DFT results

r2SCAN gives YThBe2Si2 (P-3m1) a mean energy for a set of vacant lattice sites of 2.69 eV.
r2SCAN gives Ru1 Tc1 V6 (I4/mmm) a mean energy for a set of vacant lattice sites of 3.40 eV.
r2SCAN gives Mg4 Sn4 Sr3 (Immm) a mean energy for a set of vacant lattice sites of 1.07 eV.
r2SCAN predicts that Dy5Lu3Ru2Sn2 (F-43m) has a mean energy for a set of vacant lattice sites of 1.76 eV.